Simulation summary

formula & symmetry & system & experiment & method & remark & result \\
\hline
Zr2HfSe3Te3 & Cm & - & - & optB86b-vdW & - & DOS within ~0.2 eV of EF 0.202 states/eV per atom \\
intermetallic Ta5Ru (110) surface & P4/mmm & 6.8 Å slab & - & HSEsol+SOC & - & DOS within ~0.2 eV of EF 0.941 states/eV per atom \\
TaTcIrAl & F-43m & (110) surface, 6.5 Å film & - & HSE06 hybrid DFT & - & DOS within ~0.2 eV of EF 0.403 states/eV per atom \\
Sn3TaS4Se4 & Pm & isolated sheet, 3-layer slab & - & r2SCAN+D3(BJ) & doubtful & DOS within ~0.2 eV of EF 0.220 states/eV per atom \\
iron sulfide Fe3S & I-4 & (100) surface plane, 8.9 Å slab & - & HISS & - & DOS within ~0.2 eV of EF 0.181 states/eV per atom; near-EF spin polarization -34.44 %; max. atomic spin moment ms 3.109 Bohr magnetons \\
intermetallic NiAu2In & - & (100)-oriented film, ~8 Å thick ({110} of the parent tetragonal lattice), outermost In replaced by Al & - & DFT (PBEsol) & doubtful & DOS within ~0.2 eV of EF 0.470 states/eV per atom \\
CoPt5 & P-62m & - & - & HISS & - & DOS within ~0.2 eV of EF 0.650 states/eV per atom; near-EF spin polarization -68.22 %; max. atomic spin moment ms 2.448 Bohr magnetons \\
intermetallic MgPt2Zn2Ga2 (11-20) surface & R-3m & 4.3 Å slab & - & r2SCAN+D3(BJ)-ATM & - & DOS within ~0.2 eV of EF 0.448 states/eV per atom \\
intermetallic TaCo (10-10) surface & P6_3/mmc & 12.9 Å slab & - & r2SCAN+rVV10 & - & DOS within ~0.2 eV of EF 1.198 states/eV per atom \\
intermetallic Sc4PtIn3 (110) surface & P4/mmm & 4.6 Å slab & - & DFT (PBEsol) & doubtful & DOS within ~0.2 eV of EF 0.884 states/eV per atom \\
hafnium nickel carbide Hf2NiC & Cmcm & (110) surface plane, 9.8 Å slab & - & HISS & - & DOS within ~0.2 eV of EF 0.350 states/eV per atom \\
intermetallic PtZn3 (100) surface & I4/mmm & 3.7 Å slab & - & DFT (PBEsol) & doubtful & DOS within ~0.2 eV of EF 0.360 states/eV per atom \\
NbCo2Cu & Fm-3m & - & - & r2SCAN-L & - & DOS within ~0.2 eV of EF 0.374 states/eV per atom; Fermi-surface average of vF 3.347 10⁵ m/s \\
NpAs & Fm-3m & - & ordered moment = 2.5 μB (NaCl type, for Np) & optPBE-vdW & - & DOS within ~0.2 eV of EF 3.276 states/eV per atom; Fermi-surface average of vF 0.673 10⁵ m/s; near-EF spin polarization 94.29 %; max. atomic spin moment ms 3.729 Bohr magnetons \\
Ir4Rh4Ni & I4/mmm & (100) surface, 8.0 Å film & - & r2SCAN+rVV10 & - & DOS within ~0.2 eV of EF 1.405 states/eV per atom \\
Ca2Y2Au3 & R-3m & (10-11) surface, 8.5 Å film & - & DFT-LDA & - & DOS within ~0.2 eV of EF 0.690 states/eV per atom \\
SnGeTe3 & P-31m & isolated sheet, 2-layer slab & - & HSE06 hybrid DFT & - & DOS within ~0.2 eV of EF 0.368 states/eV per atom \\
CoPdNi2 & I-4m2 & - & - & rMS-RPBEl & - & DOS within ~0.2 eV of EF 0.969 states/eV per atom; Fermi-surface average of vF 2.772 10⁵ m/s; near-EF spin polarization -69.76 %; max. atomic spin moment ms 1.914 Bohr magnetons \\
SrRhZnIn & R3m & (11-20) surface, 4.4 Å film & - & optPBE-vdW & - & DOS within ~0.2 eV of EF 0.681 states/eV per atom \\
intermetallic RhCu3Ga3 (0001) surface & P6_3/m & 8.2 Å slab & - & HISS & - & DOS within ~0.2 eV of EF 0.233 states/eV per atom \\
Zr8Au & I4/mmm & (100) surface, 14.3 Å film & - & HISS & - & DOS within ~0.2 eV of EF 0.789 states/eV per atom \\
Y3NiIn5 & P-62m & (10-10) surface, 12.8 Å film & - & HSEsol & - & DOS within ~0.2 eV of EF 0.390 states/eV per atom \\
RuIrCu & - & (101) film, about 10 Å thick, with Ag for the outermost Cu & - & HISS & - & DOS within ~0.2 eV of EF 0.633 states/eV per atom \\
magnesium rhodium silicide Mg2Rh2Si & P4/mbm & (100) surface plane, 6.1 Å slab & - & r2SCAN meta-GGA & - & DOS within ~0.2 eV of EF 0.621 states/eV per atom \\